Simulation summary

- V3SnO8 (space group P2, No. 3), (100)-plane biaxial strain: +2.25%: hybrid DFT (HSE06) maximum site-projected spin moment 1.056 Bohr magnetons
- MgCd3Se4 (space group R3m, No. 160): DFT (PBEsol) mean atomic volume 27.7 Å3/atom